Simulation summary

SiC3O8 [C2] by DFT-r2SCAN -> hole mass (harmonic mean over directions) 1.788 m_e, highest zone-centre vibration of the computed cell 1253 cm⁻¹, energy of mixing from SiO2 and CO2 in the P41212 structure 32.58 meV/atom
3R-tungsten disulfide, 2D form, thickness of 2 layers by rev-vdW-DF2 -> hole mass (harmonic mean over directions) 1.037 m_e